Calculated properties

- PbO-type FeTe, nanosheet, 1 layer: PBE+D3(BJ) net magnetization 0.94 μB/atom